Compound, Symmetry, Case, Theory, Remark, Result
antipolar orthorhombic (Pbca) ZrO2 with Y on 6.25% of the cation sites and compensating vacancies on 1.56% of the O sites, -, "clamped to the polar phase's (001) plane at +2% biaxial strain, in its own lowest orientation, one quasi-random Zr30Y2O63 cell", DFT-LDA, not checked against measurements, computed energy gap (counting any defect levels) 3.41 eV
rutile titania, "P42/mnm, no. 136", "H-H pair (H(i)–H(i)), charge +1, spin 1/2, about C1 symmetry, nucleus: O with 3 Ti at 1.87 to 2.03 Å, 2.03 Å from the atom with the most spin", PBEsol on HSE06 geometries, this charge is never the stable one, isotropic part of the ¹⁷O hyperfine tensor 3.84 MHz; ¹⁷O anisotropic HFCC A_aniso (A∥ = A_iso + 2A_aniso) -1.83 MHz; Voronoi atomic spin population ρ 0.011 electrons
CH4/β-Si3N4(0001) (clean surface), -, "coverage 0.67 per nm², reacted: split into CH3 (on Si) and H (on N), 1 C-H bond opened", rev-vdW-DF2//r2SCAN+rVV10, "not checked against measurements; the surface is metastable, as it has a lower form; other products may be lower", "reactive chemisorption energy, gas-phase reference (negative = exothermic) -1.74 eV"
Zr, P63/mmc, "O migration by the interstitial mechanism, in the fastest direction, nearly isotropic", RPBE + harmonic transition-state theory on rescaled r2SCAN geometries and vibrations, the same calculation in r2SCAN missed its lab check on diffusivities, common logarithm of the diffusion constant in m² s⁻¹ at 100 °C -29.5; common logarithm of the diffusion constant in m² s⁻¹ at 400 °C -19.1; common logarithm of the diffusion constant in m² s⁻¹ at 800 °C -14.2; diffusion activation energy Q (from the slope of the Arrhenius plot at 400 °C) 1.73 eV; base-10 logarithm of the Arrhenius prefactor for diffusion in m²/s at 400 °C -6.1
Mo(C6H6)(CO)2 on O-precovered Mo(110) (11.4 O/nm²), -, 1.75 nm² cell, r2SCAN+rVV10//rev-vdW-DF2, "the same calculation in rev-vdW-DF2 missed its lab check on clean surfaces; the layer rearranges into a higher form than its reference, and a lower one may exist; the layer has a lower arrangement that the search missed", "ΔEf [Mo(s), CH4(g), H2O(g), H2(g) reference] 8.78 eV; change in adsorption energy relative to the clean surface (positive = weaker binding) 1.87 eV"
CH3CHOH adsorbed on the Ru(0001) surface, -, -, rev-vdW-DF2, this method missed its lab check, "ΔEf (vs. CH4(g), H2O(g), H2(g)) 1.23 eV"
the reaction Ir(acac)3* → Ir(CH3C(O)CC(CH3)O)(acac)2* + H* on Ir(111) precovered with 3.7 NH per nm², -, "1.61 nm² cell, acac: acetylacetonate", harmonic transition-state theory on rev-vdW-DF2, "this method missed its lab check on clean surfaces' barriers; the layer rearranges into a higher form than its reference, and a lower one may exist; the search may have missed a lower arrangement of the layer; may be too fast, as any rise to the separated fragments isn't counted", log₁₀ of the forward rate constant kf (s⁻¹) at 200 °C 5.6; log₁₀ of the forward rate constant kf (s⁻¹) at 300 °C 6.3; log₁₀ of the forward rate constant kf (s⁻¹) at 400 °C 6.8
surface decomposition of CH3* to CH2* + H* on the Si termination of NiSi2(111), -, -, RPBE//rev-vdW-DF2, -, activation energy from the adsorbed reactant 2.03 eV